Simulation summary

Compound, Theory, me* [m0]
collinsite (Ca2MgH4P2O10), r²SCAN, 0.48